Simulation summary

[r²SCAN ΔSCF on r²SCAN+rVV10 geometries] α-cristobalite SiO2(101) surface with 2.4 OSi(CH3)3 and 2.4 OH groups per nm², C atom (bonded to 3 H and Ga; one of 3 alike) of intact adsorbed GaMe3, surface coverage 0.61 nm⁻² (remark: its lab check passed, but had no case like this; one of several forms of this termination): core-level C 1s binding energy (from the vacuum level of the adsorbate-free surface, calibrated to one measured line) = 288.08 eV